Formula; Case; Theory; Remark; ΔE_rem (minimum over sites found, any ligands supplied by the surface) [eV]
4H-SiC(11-20), originally bare, with an adsorbed HF density of 11.2 nm⁻²; removal of one surface atom as CF4(g), 1.07 nm² cell; HSE06//r2SCAN+rVV10; "not checked against measurements; a rebuilt layer, which a real surface needn't reach; an upper bound"; 9.87
initially clean Si(111)-(2×2) adatom–rest-atom surface after adsorption of 11.7 F atoms per nm²; removal of one surface atom as SiF2(g), 1.53 nm² cell; r2SCAN+rVV10; "not checked against measurements; a rebuilt layer, which a real surface needn't reach; an upper bound"; 2.34